Computed values

With r2SCAN meta-GGA, we obtain for an O atom (bonded to 4 In; 3.89 Å from the defect) at interstitial H (charge -1; as a hydroxyl; nearest metals Ga at 2.3 Å, In at 2.7 Å, In at 2.8 Å, In at 2.9 Å and In at 3.1 Å) in amorphous indium gallium oxide with an atomic In:Ga ratio of 3:1 (remark: such values missed their lab check; a learned potential made the glass; metals trap two of the electrons, and in HSE06 such forms are almost never as stable as charge +1; includes a lasting rearrangement of the glass) a NQCC C_Q for ¹⁷O of 1.75 MHz and an EFG asymmetry parameter η of 0.80.

Calculations on an O atom (bonded to 3 In and 1 Zn; 3.81 Å from the defect) at interstitial H (charge -1; as a hydroxyl; nearest metals In at 2.4 Å, In at 2.7 Å, In at 2.7 Å, In at 3.3 Å and In at 3.4 Å) in amorphous indium zinc oxide with an atomic In:Zn ratio of 2:1 with HSE06 on r2SCAN geometries (remark: such values missed their lab check; a learned potential made the glass; it may ionize in a larger cell; metals trap two of the electrons, and in HSE06 such forms are almost never as stable as charge +1) yield a NQCC C_Q for ¹⁷O of -2.26 MHz.

With HSE06 on r2SCAN geometries, we obtain for an O atom (bonded to 1 Ga and 3 Zn at 1.88 to 2.11 Å) (the higher in coupling of 2 such) in amorphous gallium zinc oxide with an atomic Ga:Zn ratio of 1:1 (defect-free, melt-quenched sample 4) (remark: such values missed their lab check; a learned potential made the glass) a NQCC C_Q for ¹⁷O of 2.48 MHz.

With LAK on r2SCAN geometries, we obtain for an O atom (bonded to 2 In and 1 Ga; 2.77 Å from the defect) at an O vacancy holding one H (charge +1; as H on metal; the missing O was bonded to 3 Ga; nearest metals Ga at 2.0 Å, Ga at 2.1 Å, Ga at 2.2 Å, In at 3.5 Å and In at 3.7 Å) in amorphous In-Ga oxide (In:Ga = 1:5) (remark: such values missed their lab check; a learned potential made the glass) a NQCC C_Q for ¹⁷O of 4.98 MHz.

With r2SCAN meta-GGA, we obtain for an O atom (bonded to 1 In and 2 Ga; 3.46 Å from the defect) at an O vacancy holding two H (charge +2; as one H on metal and a hydroxyl; the missing O was bonded to 3 In and 1 Ga; nearest metals In at 2.0 Å, In at 2.2 Å, Ga at 2.4 Å, In at 2.8 Å and In at 3.8 Å) in amorphous indium gallium oxide with an atomic In:Ga ratio of 1:1 (remark: such values missed their lab check; a learned potential made the glass) a NQCC C_Q for ¹⁷O of 4.30 MHz and an EFG asymmetry parameter η of 0.50.

With r2SCAN meta-GGA, we obtain for an O atom (bonded to 4 Zn; 2.71 Å from the defect) at an O vacancy (charge 0; the missing O was bonded to 1 Ga and 3 Zn; nearest metals Ga at 1.6 Å, Zn at 1.7 Å, Zn at 2.6 Å, Zn at 2.8 Å and Ga at 3.2 Å) in amorphous gallium zinc oxide with an atomic Ga:Zn ratio of 1:5 (remark: such values missed their lab check; a learned potential made the glass; the sign means little, as η is near 1) a NQCC C_Q for ¹⁷O of 3.00 MHz and an EFG asymmetry parameter η of 0.94.

Calculations on an O atom (bonded to 3 In; to 4 In without the defect; 3.89 Å from the defect) at an O vacancy holding two H (charge +2; as one H on metal and a hydroxyl; the missing O was bonded to 1 In and 2 Zn; nearest metals Zn at 1.9 Å, Zn at 2.0 Å, In at 2.2 Å, Zn at 2.7 Å and Zn at 3.1 Å) in amorphous multicomponent oxide with In, Ga and Zn cations in a mole ratio of 5:1:6 with LAK on r2SCAN geometries (remark: such values missed their lab check; a learned potential made the glass) yield a NQCC C_Q for ¹⁷O of 3.27 MHz.

With r2SCAN meta-GGA, we obtain for an O atom (bonded to 2 Ga and 1 Zn; 2.84 Å from the defect) at an O vacancy holding two H (charge 0; as two H on metals; the missing O was bonded to 1 Ga and 3 Zn; nearest metals Ga at 1.8 Å, Zn at 2.1 Å, Zn at 2.2 Å, Zn at 3.1 Å and Zn at 3.2 Å) in amorphous gallium zinc oxide with an atomic Ga:Zn ratio of 1:2 (remark: such values missed their lab check; a learned potential made the glass; includes a lasting rearrangement of the glass) a NQCC C_Q for ¹⁷O of 5.17 MHz and an EFG asymmetry parameter η of 0.15.

With LAK on r2SCAN geometries, we obtain for an O atom (bonded to 2 Ga and 1 Zn; 2.85 Å from the defect) at an O vacancy (charge 0; the missing O was bonded to 2 Ga and 1 Zn; nearest metals Ga at 1.4 Å, Ga at 1.6 Å, Zn at 2.4 Å, Ga at 3.1 Å and Ga at 3.3 Å) in amorphous gallium zinc oxide with an atomic Ga:Zn ratio of 2:1 (remark: such values missed their lab check; a learned potential made the glass) a NQCC C_Q for ¹⁷O of 4.74 MHz.

With LAK on r2SCAN geometries, we obtain for an O atom (bonded to 1 In and 3 Ga; 3.15 Å from the defect) at interstitial H (charge +1; as a hydroxyl; nearest metals Ga at 2.3 Å, In at 2.6 Å, Ga at 2.8 Å, Ga at 2.8 Å and Ga at 2.9 Å) in amorphous multicomponent oxide with In, Ga and Zn cations in a mole ratio of 1:2:1 (remark: such values missed their lab check; a learned potential made the glass) a NQCC C_Q for ¹⁷O of 2.27 MHz.

Calculations on an O atom (bonded to 1 In and 2 Ga; 3.38 Å from the defect) at interstitial H (charge -1; as H on metal; nearest metals In at 1.8 Å, In at 1.9 Å, Ga at 2.6 Å, Ga at 3.0 Å and Ga at 3.1 Å) in amorphous In-Ga oxide (In:Ga = 1:2) with LAK on r2SCAN geometries (remark: such values missed their lab check; a learned potential made the glass; usually not the lowest form at this charge; includes a lasting rearrangement of the glass) yield a NQCC C_Q for ¹⁷O of 4.77 MHz.

Calculations on an O atom (bonded to 3 In and 1 Zn; 2.58 Å from the defect) at an O vacancy (charge +2; the missing O was bonded to 2 In, 1 Ga and 1 Zn; nearest metals In at 2.3 Å, In at 2.6 Å, Zn at 2.7 Å, Ga at 2.7 Å and In at 3.4 Å) in amorphous multicomponent oxide with In, Ga and Zn cations in a mole ratio of 2:3:1 with r2SCAN meta-GGA (remark: such values missed their lab check; a learned potential made the glass) yield a NQCC C_Q for ¹⁷O of -1.78 MHz and an EFG asymmetry parameter η of 0.74.

Calculations on an O atom (neighbours Zn at 1.97 Å (which has 4 O), Zn at 2.01 Å (4 O), In at 2.15 Å (6 O), Zn at 2.20 Å (4 O); 3.18 Å from the defect) at an O vacancy (charge 0; the missing O was bonded to 2 In and 2 Zn; nearest metals In at 1.7 Å, Zn at 2.1 Å, Zn at 2.4 Å, In at 2.6 Å and Zn at 3.2 Å) in amorphous indium zinc oxide with an atomic In:Zn ratio of 1:2 with HSE06 on r2SCAN geometries (remark: such values missed their lab check; a learned potential made the glass; it may ionize in a larger cell) yield a NQCC C_Q for ¹⁷O of -1.88 MHz and an EFG asymmetry parameter η of 0.61.

Calculations on an O atom (of a hydroxyl; neighbours Zn at 2.04 Å (which has 5 O), Zn at 2.10 Å (4 O), Zn at 2.15 Å (4 O), In at 2.63 Å (4 O); H at 0.988 Å; 0.99 Å from the defect) at interstitial H (charge -1; as a hydroxyl; nearest metals Zn at 2.3 Å, Zn at 2.4 Å, Zn at 2.5 Å, Zn at 2.5 Å and Zn at 2.5 Å) in amorphous In-Zn oxide (In:Zn = 1:3) with LAK on r2SCAN geometries (remark: such values missed their lab check; a learned potential made the glass; it may ionize in a larger cell; metals trap two of the electrons, and in HSE06 such forms are almost never as stable as charge +1) yield a NQCC C_Q for ¹⁷O of -5.13 MHz and an EFG asymmetry parameter η of 0.21.

Calculations on an O atom (bonded to 3 Ga at 1.86 to 1.95 Å) in amorphous Ga-Zn oxide (Ga:Zn = 5:1) (defect-free, quenched sample 7) with HSE06 on r2SCAN geometries (remark: such values missed their lab check; a learned potential made the glass) yield a NQCC C_Q for ¹⁷O of 6.49 MHz.

With r2SCAN meta-GGA, we obtain for an O atom (bonded to 1 In, 1 Ga and 2 Zn at 1.94 to 2.19 Å) in amorphous In-Ga-Zn oxide (In:Ga:Zn = 1:3:2) (defect-free, quenched sample 6) (remark: such values missed their lab check; a learned potential made the glass) a NQCC C_Q for ¹⁷O of 1.71 MHz and an EFG asymmetry parameter η of 0.57.

Calculations on an O atom (bonded to 1 In and 2 Ga; 3.70 Å from the defect) at interstitial H (charge -1; as a hydroxyl; nearest metals Ga at 2.4 Å, In at 2.8 Å, Zn at 2.9 Å, Zn at 3.0 Å and Ga at 3.6 Å) in amorphous multicomponent oxide with In, Ga and Zn cations in a mole ratio of 3:2:1 with HSE06 on r2SCAN geometries (remark: such values missed their lab check; a learned potential made the glass; it may ionize in a larger cell; metals trap two of the electrons, and in HSE06 such forms are almost never as stable as charge +1; includes a lasting rearrangement of the glass) yield a NQCC C_Q for ¹⁷O of 6.59 MHz.

With r2SCAN meta-GGA, we obtain for an O atom (bonded to 3 In and 1 Ga; 2.48 Å from the defect) at interstitial H (charge +1; as a hydroxyl; nearest metals In at 2.6 Å, In at 2.6 Å, In at 2.8 Å, Ga at 2.8 Å and Ga at 3.0 Å) in amorphous indium gallium oxide with an atomic In:Ga ratio of 2:1 (remark: such values missed their lab check; a learned potential made the glass) a NQCC C_Q for ¹⁷O of -2.24 MHz and an EFG asymmetry parameter η of 0.04.

With LAK on r2SCAN geometries, we obtain for an O atom (bonded to 1 In and 3 Ga; 3.17 Å from the defect) at an O vacancy (charge +2; the missing O was bonded to 1 In, 1 Ga and 1 Zn; nearest metals Zn at 2.2 Å, In at 2.4 Å, Ga at 2.7 Å, Ga at 3.2 Å and Ga at 3.8 Å) in amorphous multicomponent oxide with In, Ga and Zn cations in a mole ratio of 1:4:1 (remark: such values missed their lab check; a learned potential made the glass; the sign means little, as η is near 1) a NQCC C_Q for ¹⁷O of 2.07 MHz.

With LAK on r2SCAN geometries, we obtain for an O atom (bonded to 1 In, 1 Ga and 1 Zn; 3.92 Å from the defect) at an O vacancy with one H 4.0 Å away (charge -1; as H on metal; the missing O was bonded to 2 In and 1 Ga; the metals nearest to the vacant site are Zn at 1.7 Å, In at 2.0 Å, In at 2.5 Å, Zn at 3.0 Å and Ga at 3.5 Å) in a-InGaZnO4 (cooling rate 270 K/ps) (remark: such values missed their lab check; a learned potential made the glass; it may ionize in a larger cell; metals trap two of the electrons, and in HSE06 such forms are almost never as stable as charge +1) a NQCC C_Q for ¹⁷O of 3.92 MHz.

Calculations on an O atom (bonded to 2 Ga and 2 Zn at 1.84 to 2.14 Å) in amorphous multicomponent oxide with In, Ga and Zn cations in a mole ratio of 2:1:3 (defect-free, melt-quenched sample 7) with HSE06 on r2SCAN geometries (remark: such values missed their lab check; a learned potential made the glass; the sign means little, as η is near 1) yield a NQCC C_Q for ¹⁷O of -2.74 MHz.

With r2SCAN meta-GGA, we obtain for an O atom (bonded to 4 In at 2.08 to 2.27 Å) in amorphous indium zinc oxide with an atomic In:Zn ratio of 5:1 (defect-free, melt-quenched sample 4) (remark: such values missed their lab check; a learned potential made the glass) a NQCC C_Q for ¹⁷O of -1.98 MHz and an EFG asymmetry parameter η of 0.65.

With LAK on r2SCAN geometries, we obtain for an O atom (bonded to 2 In and 1 Zn; 3.12 Å from the defect) at an O vacancy holding one H (charge +1; as H on metal; the missing O was bonded to 3 In and 1 Zn; nearest metals In at 2.2 Å, In at 2.3 Å, Zn at 2.5 Å, In at 2.6 Å and Ga at 3.3 Å) in amorphous In-Ga-Zn oxide (In:Ga:Zn = 4:1:1) (remark: such values missed their lab check; a learned potential made the glass) a NQCC C_Q for ¹⁷O of 4.95 MHz.

Calculations on an O atom (bonded to 1 In and 3 Zn; 3.16 Å from the defect) at interstitial H (charge -1; as a hydroxyl; nearest metals Zn at 2.4 Å, Zn at 2.5 Å, Zn at 2.7 Å, Zn at 2.8 Å and Zn at 2.8 Å) in amorphous In-Zn oxide (In:Zn = 1:5) with HSE06 on r2SCAN geometries (remark: such values missed their lab check; a learned potential made the glass; it may ionize in a larger cell; metals trap two of the electrons, and in HSE06 such forms are almost never as stable as charge +1) yield a NQCC C_Q for ¹⁷O of 1.46 MHz.